Simulation summary

GeZr2TiO8 (space group I-4) / WC / calculated bandgap 3.1 eV
Ba8P4OH2 (space group I4/mmm) / HSE06 / calculated bandgap 1.2 eV
GeSSe, sheet, on the lattice of SnSSe / PBE / calculated bandgap 0.5 eV
LuAuSn (space group F-43m), at 1 GPa / PBE / calculated bandgap 0.0 eV
Cd3In2SiO8 (space group Cm, No. 8), +2% biaxial strain in the (100) plane / PBE / calculated bandgap 0.2 eV
RuSe2 (space group Pnnm) / PBE0 / calculated bandgap 2.0 eV [observed: RuSe2 (Pa-3): band gap = 0.9 eV]
ScTaO4 (space group Cmmm, No. 65) / GW (G0W0 from PBE) / calculated bandgap 4.1 eV
TaNb2VO10 (space group Pm), +2.4% uniaxial strain along [010], other dimensions held / PBE / calculated bandgap 1.4 eV
CoCl2, ultrathin sheet, +1.2% biaxial strain in its plane / r²SCAN / calculated bandgap 1.6 eV
GaAl2As3 (space group P3m1, No. 156), +1.2% biaxial strain in the (0001) plane / HSE06 / calculated bandgap 1.7 eV
Li8HfO6 (space group R-3, No. 148), at 9 GPa / PBE / calculated bandgap 5.8 eV
LuSbO3 (space group R-3, No. 148) / HSE06@PBE / calculated bandgap 4.3 eV